First-principles data

When Y2SnTe (space group R-3m) is calculated with DFT-r2SCAN, the compression modulus is 56 GPa.
When Ta3Co2Hg2 (space group I4/mmm) is calculated with DFT-r2SCAN, the compression modulus is 139 GPa.
We ran r2SCAN+rVV10 on cupric chromate (space group No. 62) and found that its compression modulus is 66 GPa.
We ran DFT-r2SCAN on Hf<sub>2</sub>Hg (space group No. 139) and found that its compression modulus is 123 GPa.
When La24V7BO48 (space group Pm) is calculated with r2SCAN+U, the compression modulus is 117 GPa.
When dibismuth tetroxide (space group No. 14) is calculated with DFT-r2SCAN, the compression modulus is 97 GPa.
When SrInSnBr5 (space group P21/c) is calculated with r2SCAN+rVV10, the compression modulus is 25 GPa.
We ran DFT-r2SCAN on CaLaPt<sub>4</sub> (space group No. 216) and found that its compression modulus is 152 GPa.